DFT results

r²SCAN run on Hf8Ni9Sn8 (P-4m2, no. 115), interstitial oxygen finished: Eb of one added O atom = 2.01 eV, volume occupied by a single inserted O atom = 9.1 Å³, change in total magnetic moment of the cell on adding one O atom = 0.00 Bohr magnetons
LDA run on Mo3Ge4Si2 (Pnma, no. 62), compare: mixture finished: volume V calculated within the local density approximation (LDA) = 14.66 Å3/atom, LDA-calculated formation enthalpy ΔHf at 0 K = -0.359 eV atom⁻¹
r2SCAN+rVV10 run on delafossite YCuO2 (R-3m, no. 166) finished: net magnetic moment μ = 0.00 μB per atom
PET-MAD run on (110)-oriented ErScIr2 surface (Fm-3m, no. 225) finished: energy of the N2 dissociation transition state, optimised and evaluated with a machine-learned interatomic potential = 0.36 eV, adsorption energy of intact N2 from a machine-learned potential, with geometries optimized by the same potential = -0.77 eV, co-adsorption energy of neighbouring N2 fragments from a machine-learning interatomic potential at its own optimised geometries = -0.51 eV